DFT results

Within DFT (r2SCAN), double perovskite Sr2AlTaO6 (space group Fm-3m) (+1% uniaxial strain along [110]) is found to have a median ħω of optical transitions of 9.695 eV, a strain-induced change in total energy of 1.007 meV per atom and a uniaxial tensile stress (negative in compression) of 2.969 GPa. Within DFT (r2SCAN), MnCo3Pt2Ni2 (space group P-4m2) is found to have a longitudinal sound speed in the polycrystalline material of 5.101 km/s, a transverse sound velocity v_t of the polycrystalline aggregate of 2.648 km/s and a Debye temperature from elastic wave velocities of 381.6 K. Sn2BiSbTe5 (space group P1) was studied in TASK, where its 589 nm reflectivity equals 56.91 %, its refractive index at 589 nm equals 4.158, its k (589 nm) equals 3.463, its refractive index at 193 nm equals 0.925 and its k (193 nm) equals 1.261. Within DFT (LDA), P3-NaVS2 (uniaxial strain ∥ [11-20]: +1%) (remark: not the ground state) is found to have a magnetic moment of 0.5 μB/atom. LiCo2Si (space group Fm-3m, No. 225) was studied in DFT-PBEsol (remark: doubtful), where its formation energy equals -0.5 eV/atom. In experiments on unstrained SrO (phase not stated), the band gap is 5.7 eV (indirect, approximate). SrO (space group P63/mmc, No. 194) ((11-20) plane strained biaxially by -1%) was studied in DFT (LDA), where its theoretical electronic band gap equals 2.9 eV. Ti4Ru2NiAl9 (space group P4mm, No. 99) (uniaxial strain ∥ [001]: +3%) was studied in rMS-RPBEl, where its theoretical electronic band gap equals 0.0 eV. CH7N7O4 (space group Pc, No. 7) ((001) plane strained biaxially by +1.5%) was studied in r2SCAN+D4, where its strain-induced change in total energy equals 0.260 meV per atom and its avg. in-plane stress (+ = tension) equals 0.301 GPa.